## β-Si3N4 (P63/m), interstitial C, charge 0, spin 1, about Cs symmetry, nucleus: N with 3 Si at 1.71 to 1.73 Å, 3.92 Å from the atom with the most spin
r2SCAN on HSE06 geometries results
remark: in a test radical the isotropic part was over 25% off the all-electron value
isotropic hyperfine parameter A_iso of ¹⁴N: 2.79 MHz
axial part b of the ¹⁴N hyperfine interaction (A∥ = a_iso + 2b): 0.47 MHz